[PBEsol] MoSi2O6 (001) surface [#15], film 9.7 angstroms in thickness: surface energy = 1.58 J/m2
[r2SCAN] ordered Sn0.6Si0.4 [#8], aluminum atom occupying a silicon lattice site (next to 1 Si and 3 Sn), 1 out of 12: substitution energy = 0.05 eV